DFT results

In<sub>2</sub>Sb(PO<sub>4</sub>)<sub>3</sub> (space group P6<sub>3</sub>) by r2SCAN, static, by perturbation theory => powder-averaged static SHG coefficient 0.50 pm/V, max. static d<sub>eff</sub> (all polarizations parallel) 1.20 pm/V
Li<sub>2</sub>TlBi<sub>3</sub>F<sub>16</sub> (space group P-4) by r2SCAN, static, by perturbation theory => powder-averaged static SHG coefficient 10.87 pm/V, max. static d<sub>eff</sub> (all polarizations parallel) 14.84 pm/V
K<sub>3</sub>B<sub>6</sub>O<sub>10</sub>Cl (space group R3m) by r2SCAN, static, by perturbation theory => powder-averaged static SHG coefficient 0.75 pm/V, max. static d<sub>eff</sub> (all polarizations parallel) 1.06 pm/V
LiLa<sub>6</sub>Al<sub>3</sub>Se<sub>14</sub> (space group P3) by r2SCAN, static, by perturbation theory => powder-averaged static SHG coefficient 4.26 pm/V, max. static d<sub>eff</sub> (all polarizations parallel) 6.65 pm/V
SrLuTcH<sub>6</sub> (space group P3m1) by r2SCAN, static, by perturbation theory => powder-averaged static SHG coefficient 36.76 pm/V, max. static d<sub>eff</sub> (all polarizations parallel) 54.60 pm/V
Bi2ZnTiO6 (space group R3) by r2SCAN, static, by perturbation theory => powder-averaged static SHG coefficient 9.52 pm/V, max. static d<sub>eff</sub> (all polarizations parallel) 12.19 pm/V
VReO<sub>6</sub> (space group C2) by r2SCAN, static, by perturbation theory => powder-averaged static SHG coefficient 7.18 pm/V, max. static d<sub>eff</sub> (all polarizations parallel) 12.04 pm/V
TiP<sub>2</sub>S<sub>6</sub> (space group Fdd2) by r2SCAN, static, by perturbation theory => powder-averaged static SHG coefficient 30.02 pm/V, max. static d<sub>eff</sub> (all polarizations parallel) 47.58 pm/V